Computed values

- amorphous SiO$_2$ with 4.1 OH/nm², RuO4 adsorbed on a full inhibitor layer of 1,2,4-triazole (bound by triazole + OH* → C2H2N3* + H2O; 3.4 per nm²), 1.45 nm² slab cell, gas phase at 10 Pa: transition-state theory on optB88-vdW//r²SCAN+rVV10 (remark: not checked against measurements; one patch of a glass that a learned potential made; the slab has a lower form; with estimated vibrations) log₁₀ of the equilibrium fractional surface coverage of the undissociated molecule at 250 °C, reactions excluded -7.1
- amorphous Si$_3$N$_4$ with surface densities of 4.3 NH$_2$ and 4.3 NH per nm², MoO2Br2 adsorbed, 1.16 nm² slab cell, gas phase at 10 Pa: transition-state theory on r²SCAN+rVV10 (remark: not checked against measurements; one patch of a glass that a learned potential made; the slab has a lower form) log₁₀ of the equilibrium fractional surface coverage of the undissociated molecule at 250 °C, reactions excluded -0.6
- amorphous HfO$_2$ with 6.7 OH/nm², tetrakis(ethylmethylamido)hafnium adsorbed on a full inhibitor layer of butanethiol (bound by BuSH + OH* → C4H9S* + H2O; 3.3 per nm²), less one molecule per cell,, 1.19 nm² slab cell, gas phase at 10 Pa: transition-state theory on optB88-vdW//r²SCAN+rVV10 (remark: not checked against measurements; one patch of a glass that a learned potential made; with estimated vibrations) log₁₀ of the equilibrium fractional surface coverage of the undissociated molecule at 250 °C, reactions excluded -3.0
- Ru (0001), bare, tetrakis(dimethylamido)hafnium adsorbed on a full inhibitor layer of 1,3-dimethylimidazol-2-ylidene (bound by IMe → C5H7N2* + ½ H2; 3.8 per nm²), less one molecule per cell,, 1.57 nm² slab cell, gas phase at 10 Pa: transition-state theory on rev-vdW-DF2//r²SCAN+rVV10 (remark: not checked against measurements; with estimated vibrations) log₁₀ of the equilibrium fractional surface coverage of the undissociated molecule at 250 °C, reactions excluded -7.9
- W (110), bare, (cyclopentadienyl)trimethoxohafnium adsorbed on a full inhibitor layer of butanethiol (bound by BuSH → C4H9* + S* + ½ H2; 2.7 per nm²), less one molecule per cell,, 1.48 nm² slab cell, gas phase at 10 Pa: transition-state theory on optB88-vdW//r²SCAN+rVV10 (remark: not checked against measurements; with estimated vibrations) log₁₀ of the equilibrium fractional surface coverage of the undissociated molecule at 250 °C, reactions excluded -4.2
- amorphous Al$_2$O$_3$ with 7.2 OH/nm², benzoic acid adsorbed, 1.11 nm² slab cell, gas phase at 10 Pa: transition-state theory on optB88-vdW//r²SCAN+rVV10 (remark: not checked against measurements; includes a surface proton's move; one patch of a glass that a learned potential made; the slab has a lower form) log₁₀ of the equilibrium fractional surface coverage of the undissociated molecule at 250 °C, reactions excluded -0.1
- TiN(100) (clean surface), SiH2I2 adsorbed on a full inhibitor layer of butanethiol (bound by BuSH → C4H9S* + ½ H2; 5.6 per nm²), less one molecule per cell,, 1.78 nm² slab cell, gas phase at 10 Pa: transition-state theory on optB88-vdW//r²SCAN+rVV10 (remark: not checked against measurements; the reference layer relaxed to a lower form; with estimated vibrations) log₁₀ of the equilibrium fractional surface coverage of the undissociated molecule at 400 °C, reactions excluded -9.7
- bare Cu(111), RuO4 adsorbed on a full inhibitor layer of 1,2,4-triazole (bound by triazole → C2H2N3* + ½ H2; 5.4 per nm²), 1.48 nm² cell, gas at 10 Pa: transition-state theory on r²SCAN+rVV10 (remark: not checked against measurements; it binds more strongly between the inhibitors; with estimated vibrations) log₁₀ of the equilibrium fractional surface coverage of the undissociated molecule at 250 °C, reactions excluded -7.6